Calculated properties

Formula  Space group  System  Method  Remark  Result
GaAlPBi  P-4m2, no. 115  -  PET-OMAD-S (machine-learned potential)  -  formation energy -0.10 eV per atom
TiTaCu  P4/nmm  at 3 GPa  HSE06  without LO-TO splitting  highest zone-center phonon 264 cm⁻¹
Ba2La2O2SeS2  C2/m, no. 12  -  r2SCAN+D3(BJ)-ATM  doubtful: it includes the strain energy of another functional's geometry  formation energy -2.86 eV per atom
RbSbO2  C2/c, no. 15  -  MN15-L  -  calculated band gap 2.40 eV
In3Ga2AlSb6  P-4m2, no. 115  -  PET-OMat-S (machine-learned potential)  -  lowest optical phonon at the zone centre (negative if imaginary) 32.68 cm⁻¹; mean lattice thermal conductivity at 300 K 8.855 W/(m K); lattice thermal conductivity across the c axis at 300 K 9.571 W/(m K); lattice thermal conductivity along the c axis at 300 K 7.422 W/(m K); mean lattice thermal conductivity at 300 K with a single isotope of each element 8.916 W/(m K)
CuRhAl2  P4/mmm  -  PET-OMat-S (machine-learned potential)  doubtful: the cell and its end members may not have kept one structure  energy of mixing from RhAl and CuAl in the Pm-3m structure -13.15 meV/atom
Ti5WAu2  P-4m2, no. 115  -  HSE06  -  volume 16.2 Å³ per atom
BaRhIrSi2  I-4m2, no. 119  -  PBEsol  -  bulk modulus 80 GPa
ScGe2NbO8  I-4m2, no. 119  -  PBEsol  -  static dielectric constant 18.8
Hf2ZrSeTe5  P3m1, no. 156  -  HSE06+D3(BJ)  -  calculated band gap 0.00 eV
Mn3CdTe4  P-43m, no. 215  -  PBEsol  not the ground state  magnetic moment 1.87 μB per atom
Tl2SnCd2Te4  C2/m, no. 12  -  PBEsol  -  transverse speed of sound in a polycrystal 1.301 km/s; elastic Debye temperature 136.4 K
ZrNiCuSi2  I-4m2  -  LAK  doubtful: it includes the strain energy of another functional's geometry  formation energy -0.61 eV per atom
Hf3Fe2Ni  P4/mmm, no. 123  -  HSE06  -  elastic constant C33 274.1 GPa; elastic constant C44 87.57 GPa; Poisson's ratio (Hill average) 0.276; longitudinal speed of sound in a polycrystal 4.792 km/s; transverse speed of sound in a polycrystal 2.665 km/s; elastic Debye temperature 353.8 K
Pb3SnS4  Amm2, no. 38  -  PBEsol  without LO-TO splitting  highest zone-center phonon 249 cm⁻¹
MgAl2S4  R-3m, no. 166  -  rev-vdW-DF2  without LO-TO splitting  highest zone-center phonon 576 cm⁻¹
MgCaO2  R-3m, no. 166  on the lattice of MgCdO2  LDA+U  without LO-TO splitting  highest zone-center phonon 542 cm⁻¹
LiCdInSe3  Cm, no. 8  -  LDA  -  volume 25.6 Å³ per atom
Ga2In5P7  Imm2, no. 44  -  PBEsol  -  formation energy -0.25 eV per atom
Ti2SiC  P4/mmm, no. 123  +1% uniaxial strain along [100]  LDA  without LO-TO splitting  highest zone-center phonon 563 cm⁻¹
Rb2SnMg2Te4  C2/m  -  PBEsol  -  formation energy -0.82 eV per atom
BaB2GeO6  R-3, no. 148  -  HISS  -  calculated smallest direct gap 7.347 eV
MgZn3Ge2O8  R-3m, no. 166  -  HLE16  -  mean electronic relative permittivity 3.354; long-wavelength refractive index (mean over directions) 1.831; birefringence (extraordinary less ordinary index) 0.018
Zr2SSe2Te  Pm  -  HSE06+D3(BJ)  doubtful: the gap is so narrow that the bands may be crossed or inverted  calculated band gap 0.05 eV
Cd2OS  P3m1  at 2 GPa  LDA  -  lowest optical phonon at the zone centre (negative if imaginary) 30.88 cm⁻¹
Zr4AlC2P  P-6m2, no. 187  -  LDA  -  volume 15.8 Å³ per atom
MgPdCuGa  F-43m, no. 216  on the lattice of MgPdCuSi  HSEsol  -  density of states within about 0.2 eV of the Fermi level 0.237 states/eV per atom; mean Fermi velocity 13.50 10⁵ m/s
ordered Cs0.2K0.8Cl  Immm, no. 71  -  r2SCAN+D4  doubtful  hole mass (harmonic mean over directions) 1.324 m_e
HfZr3Zn4  Im-3m  -  PBEsol  -  lowest optical phonon at the zone centre (negative if imaginary) 59.51 cm⁻¹
PbCd4Se5  Imm2, no. 44  -  HSE06  -  volume 30.9 Å³ per atom
Li4BaP2  R-3m, no. 166  -  TASK  -  hole mass (harmonic mean over directions) 0.586 m_e
Cs5CuSb2  R-3m, no. 166  -  PET-OMat-S+D3(BJ) (machine-learned potential)  -  volume 43.3 Å³ per atom